Co3Ni in No. 139 was studied in r2SCAN meta-GGA, where its shear modulus equals 101 GPa and its modulus of elasticity equals 263 GPa. Within r2SCAN+U, NiTeO4 in No. 14 is found to have a shear modulus of 93 GPa and a modulus of elasticity of 235 GPa. NaCu2MnTc4O12 in No. 71 was studied in r2SCAN+U+rVV10, where its shear modulus equals 97 GPa and its modulus of elasticity equals 256 GPa. CaSn2 in P63/mmc was studied in r2SCAN+rVV10, where its shear modulus equals 22 GPa and its modulus of elasticity equals 56 GPa. Within r2SCAN meta-GGA, ZrPt in No. 63 is found to have a shear modulus of 59 GPa and a modulus of elasticity of 159 GPa. BaSr3Ti2Tc2O12 in No. 123 was studied in r2SCAN meta-GGA, where its shear modulus equals 109 GPa and its modulus of elasticity equals 274 GPa. Mg2AsN3 in No. 36 was studied in r2SCAN meta-GGA, where its shear modulus equals 77 GPa and its modulus of elasticity equals 196 GPa. Ho2CrO5 in No. 15 was studied in r2SCAN+U, where its shear modulus equals 49 GPa and its modulus of elasticity equals 123 GPa. Mg3MoN4 in P-1 was studied in r2SCAN meta-GGA, where its shear modulus equals 104 GPa and its modulus of elasticity equals 253 GPa. PrYCr4Si4 in No. 123 was studied in r2SCAN meta-GGA, where its shear modulus equals 70 GPa and its modulus of elasticity equals 170 GPa. Ti4N in No. 64 was studied in r2SCAN meta-GGA, where its shear modulus equals 80.7 GPa and its modulus of elasticity equals 204 GPa. Within r2SCAN+rVV10, InSn3Sb in Cm is found to have a shear modulus of 25 GPa and a modulus of elasticity of 65 GPa. FeSi-type RuSi in P213 was studied in r2SCAN meta-GGA, where its shear modulus equals 114 GPa and its modulus of elasticity equals 291 GPa. Within r2SCAN meta-GGA, Rh2RuO6 in No. 136 is found to have a shear modulus of 107 GPa and a modulus of elasticity of 283 GPa. Within r2SCAN meta-GGA, Mn3Ge in No. 223 is found to have a shear modulus of 64 GPa and a modulus of elasticity of 151 GPa. Mn3FePt2 in Cmmm was studied in r2SCAN meta-GGA, where its shear modulus equals 84 GPa and its modulus of elasticity equals 212 GPa. Within r2SCAN+rVV10, Y3NTe3 in No. 44 is found to have a shear modulus of 13 GPa and a modulus of elasticity of 35 GPa. orthorhombic YCoO3 was studied in r2SCAN+U, where its shear modulus equals 111 GPa and its modulus of elasticity equals 285 GPa. Rb5K4Pt2C4I5 in C2/m was studied in r2SCAN+rVV10, where its shear modulus equals 10 GPa and its modulus of elasticity equals 25 GPa. Within r2SCAN+U, CdFe2SnO6 in No. 57 is found to have a shear modulus of 71 GPa and a modulus of elasticity of 189 GPa. Fe3MoO6 in No. 2 was studied in r2SCAN+U, where its shear modulus equals 83 GPa and its modulus of elasticity equals 220 GPa. Within r2SCAN meta-GGA, Ti4MnAl3 in P4/mmm is found to have a shear modulus of 58 GPa and a modulus of elasticity of 148 GPa. CoPdSi in No. 189 was studied in r2SCAN meta-GGA, where its shear modulus equals 74 GPa and its modulus of elasticity equals 197 GPa. Within r2SCAN meta-GGA, Zr2VBi in I4/mcm is found to have a shear modulus of 46 GPa and a modulus of elasticity of 117 GPa. Within r2SCAN meta-GGA, Mg12Co3Ru5 in R3 is found to have a shear modulus of 46 GPa and a modulus of elasticity of 118 GPa. Within r2SCAN meta-GGA, Co3Pt in No. 25 is found to have a shear modulus of 99 GPa and a modulus of elasticity of 260 GPa. Within DFT (PBEsol), LiSi2B in No. 137 is found to have a shear modulus of 86.2 GPa and a modulus of elasticity of 204 GPa. Within r2SCAN meta-GGA, HgAu2In4Te8 in No. 111 is found to have a shear modulus of 10 GPa and a modulus of elasticity of 26 GPa. Within DFT (PBEsol), TiTaNb3Te2Se6 in P63/mmc is found to have a shear modulus of 58 GPa and a modulus of elasticity of 139 GPa. Fe2V2O7 in No. 15 was studied in r2SCAN+U, where its shear modulus equals 29 GPa and its modulus of elasticity equals 75 GPa. Within r2SCAN+D4, As2TeSe2 in No. 160 is found to have a shear modulus of 21 GPa and a modulus of elasticity of 52 GPa. Within r2SCAN meta-GGA, CoAl2Si2 in No. 12 is found to have a shear modulus of 65 GPa and a modulus of elasticity of 168 GPa.